Calculated properties

According to PBE+D3(BJ), SiC (space group P3m1, No. 156) has a relative energy E_rel (reference: P63mc structure) of 1.08 meV per atom.
According to PBE+D3(BJ)+SOC, 2H-SnS2 (space group P-3m1) (remark: doubtful: it includes the strain energy of another functional's geometry) has a relative energy E_rel (reference: P63mc structure) of -1.07 meV per atom.